First-principles data

Q: What does r2SCAN+rVV10 give for TaCuTe2 (P21/m)?
A: The density is 9.25 g/cm³, the energy above competing phases is 171 meV/atom, the cohesive energy is 4.53 eV/atom and the states at Fermi level is 0.27 per eV per atom.

Task: estimate the r2SCAN+rVV10 result for IrThGe3 (I4mm).
Answer: density 11.03 g/cm³, energy above competing phases 22 meV/atom, cohesive energy 5.91 eV/atom and states at Fermi level 0.32 per eV per atom

Task: estimate the r²SCAN result for Lu2Hf (C2/m).
Answer: density 11.11 g/cm³, energy above competing phases 60 meV/atom, cohesive energy 4.95 eV/atom and states at Fermi level 0.84 per eV per atom

Q: What does r²SCAN give for Ta3WB4 (Amm2)?
A: The density is 14.55 g/cm³, the energy above competing phases is 0 meV/atom, the cohesive energy is 7.84 eV/atom and the states at Fermi level is 0.27 per eV per atom.

Q: What does r2SCAN+rVV10 give for TaCoTe2 (P21/c)?
A: The density is 9.00 g/cm³, the energy above competing phases is 83 meV/atom and the cohesive energy is 4.89 eV/atom.

Task: estimate the r2SCAN+rVV10 result for fcc caesium (non-spin-polarized).
Answer: density 1.86 g/cm³, cohesive energy 0.78 eV/atom and states at Fermi level 1.191 per eV per atom
Experimentally, Cs (Im-3m) has a density of 1.873 g/cm³ (at STP). Experimentally, Cs (bcc, Im-3m) has a cohesive energy of 0.804 eV per atom.

Q: What does PBE give for Rh4LaBa (F-43m)?
A: The density is 9.66 g/cm³, the energy above competing phases is 0 meV/atom, the cohesive energy is 5.23 eV/atom and the states at Fermi level is 0.94 per eV per atom.

Task: estimate the r2SCAN+rVV10 result for Ac3KP2Te2 (R-3m).
Answer: density 6.09 g/cm³, energy above competing phases 29 meV/atom and cohesive energy 4.79 eV/atom

Task: estimate the r2SCAN+rVV10 result for lanthanum oxide iodide (P4/nmm).
Answer: density 5.94 g/cm³, energy above competing phases -183 meV/atom and cohesive energy 5.95 eV/atom

Task: estimate the r²SCAN result for CdCl2-type anhydrous magnesium chloride.
Answer: density 2.26 g/cm³ and cohesive energy 3.60 eV/atom
As measured, MgCl2 (R-3m) has a density of 2.325 g/cm³ (hexagonal, observed) and a cohesive energy of 3.54 eV per atom (heats of formation).

Q: What does r²SCAN give for LaKRb2F6 (P21/c)?
A: The density is 3.63 g/cm³, the energy above competing phases is 43 meV/atom and the cohesive energy is 4.68 eV/atom.

Task: estimate the r²SCAN result for NiBe4Al (R3m).
Answer: density 3.55 g/cm³, energy above competing phases 62 meV/atom, cohesive energy 4.15 eV/atom and states at Fermi level 0.17 per eV per atom